clean β-Si3N4(0001) slab, N atom (in C10H29N5Ta; bonded to 2 C and Ta; N-C 1.45 to 1.46 Å, N-Ta 1.99 Å) of reacted Ta(NMe2)5 (split into C8H23N4Ta (on N and Si), H (on N) and C2H6N (on Si)), adsorbed at an areal density of 0.67/nm² | r²SCAN ΔSCF on r²SCAN+rVV10 geometries (remark: not checked against measurements; the surface is metastable, as it has a lower form; other products may be lower) | core-level N 1s binding-energy shift (relative to N bonded to 2 C and Ta in gaseous Ta(NMe2)5, a mean over 5 such atoms) 1.54 eV | initial-state part of the N 1s shift (relative to N bonded to 2 C and Ta in gaseous Ta(NMe2)5, a mean over 5 such atoms) 2.62 eV | final-state (screening) part of the N 1s shift (relative to N bonded to 2 C and Ta in gaseous Ta(NMe2)5, a mean over 5 such atoms) -1.08 eV
AlN(10-10) (clean surface), N atom (in C2H6N; bonded to 2 C, and to Al of the surface) of reacted HfCp(NMe2)3 (split into C9H17HfN2 (on Al and N) and C2H6N (on Al)), adsorbed at an areal density of 0.59/nm² | PBEsol ΔSCF on r²SCAN+rVV10 geometries (remark: not checked against measurements; other products may be lower) | core-level N 1s binding-energy shift (relative to N bonded to 2 C and Hf in gaseous HfCp(NMe2)3, a mean over 3 such atoms) -0.63 eV
hydroxylated monoclinic HfO2 (-111) facet with 2.3 terminal OH and 2.3 μ-OH groups per nm², N atom (bonded to H and 2 C, and to Hf of the surface; donating an H bond to O) of intact adsorbed HNEtMe, adsorbed at an areal density of 0.76/nm² | r²SCAN ΔSCF on r²SCAN+rVV10 geometries (remark: not checked against measurements) | core-level N 1s binding-energy shift (relative to N bonded to H and 2 C in gaseous HNEtMe) -0.32 eV | initial-state part of the N 1s shift (relative to N bonded to H and 2 C in gaseous HNEtMe) 1.34 eV | final-state (screening) part of the N 1s shift (relative to N bonded to H and 2 C in gaseous HNEtMe) -1.66 eV
(100)-oriented Si0.5Ge0.5 in the 2×1 dimer reconstruction with one chemisorbed H at every dimer atom, N atom (in C4H13N2Si; bonded to 2 C and Si; one of 2 alike) of the adsorbed product of the step Si-H* + SiH(NMe2)3 → Si-SiH(NMe2)2* + HNMe2, adsorbed at an areal density of 0.82/nm² | r²SCAN ΔSCF on r²SCAN+rVV10 geometries (remark: not checked against measurements; one random arrangement of the alloy; the product may have lower forms) | core-level N 1s binding-energy shift (relative to N bonded to 2 C and Si in gaseous SiH(NMe2)3) -0.88 eV | initial-state part of the N 1s shift (relative to N bonded to 2 C and Si in gaseous SiH(NMe2)3) 0.70 eV | final-state (screening) part of the N 1s shift (relative to N bonded to 2 C and Si in gaseous SiH(NMe2)3) -1.58 eV
GaN(10-10), with one F on each top Ga and one H on each top N, N atom (in C8H25HfN4; bonded to 2 C and Hf; one of 3 alike) of reacted Hf(NMe2)4 (turned into C8H25HfN4 (with H from the slab, on F)), adsorbed at an areal density of 1.01/nm² | r²SCAN ΔSCF on r²SCAN+rVV10 geometries (remark: not checked against measurements; other products may be lower) | core-level N 1s binding-energy shift (relative to N bonded to 2 C and Hf in gaseous Hf(NMe2)4) 0.65 eV | initial-state part of the N 1s shift (relative to N bonded to 2 C and Hf in gaseous Hf(NMe2)4) 1.52 eV | final-state (screening) part of the N 1s shift (relative to N bonded to 2 C and Hf in gaseous Hf(NMe2)4) -0.87 eV
Al2SiO5-on-GaN heterostructure with (0001) substrate orientation, N atom (bonded to 3 Ga at 1.94 to 1.95 Å and 1 Ge at 2.02 Å; bonded to the added Ge; 1.6 Å into the GaN from the interface at the Ga face (0001) of GaN) at a Ga dangling bond (backed by three N) with Ge in place of the Ga (charge 0; 0.6 Å into the GaN from the interface at the Ga face (0001) of GaN) in a stack | PBEsol ΔSCF on HSE06 geometries (remark: atoms' shifts narrowly missed their lab check; one small model of the interface) | core-level N 1s binding-energy shift (relative to the mean line inside the GaN without the defect) -0.09 eV | initial-state part of the N 1s shift (relative to the mean line inside the GaN without the defect) -0.04 eV | final-state (screening) part of the N 1s shift (relative to the mean line inside the GaN without the defect) -0.05 eV
F-covered Si(100)-p(2×1) with all dimers doubly occupied (one F per dimer Si), N atom (bonded to 2 C and Ti, and to Si of the surface) of intact adsorbed Ti(NMe2)4, adsorbed at an areal density of 0.85/nm² | PBEsol ΔSCF on r²SCAN+rVV10 geometries (remark: not checked against measurements; partly dissociated, with a bond stretched by over 18%; at best metastable, as a reacted form is lower) | core-level N 1s binding-energy shift (relative to N bonded to 2 C and Ti in gaseous Ti(NMe2)4) 1.98 eV
TiN(100) (clean surface), N atom (in C3H8N; bonded to 2 C, and to Ti of the surface) of the adsorbed product of the step Zr(NEtMe)4 → Zr(NEtMe)3* + NEtMe*, adsorbed at an areal density of 0.86/nm² | RPBE ΔSCF on r²SCAN+rVV10 geometries (remark: not checked against measurements; the product may have lower forms; the hole is probably overscreened in this small cell) | core-level N 1s binding-energy shift (relative to N bonded to 2 C and Zr in gaseous Zr(NEtMe)4, after adding the adsorbate-free surface's work function) -2.10 eV
Ru(0001), with a full layer of H in fcc hollows, N atom (in C16H40N4Ta, which has no bond to the surface; bonded to 2 C and Ta; one of 2 alike) of reacted Ta(NtBu)(NEt2)3 (turned into C16H40N4Ta (with H from the slab, with no bond to the surface)), coverage 0.63 per nm² | r²SCAN ΔSCF on r²SCAN+rVV10 geometries (remark: not checked against measurements; other products may be lower; the hole is probably overscreened in this small cell; a charge-transfer final state, so the main line may lie higher) | core-level N 1s binding-energy shift (relative to N bonded to 2 C and Ta in gaseous Ta(NtBu)(NEt2)3, after adding the adsorbate-free surface's work function) 0.99 eV | final-state (screening) part of the N 1s shift (relative to N bonded to 2 C and Ta in gaseous Ta(NtBu)(NEt2)3, after adding the adsorbate-free surface's work function) -1.24 eV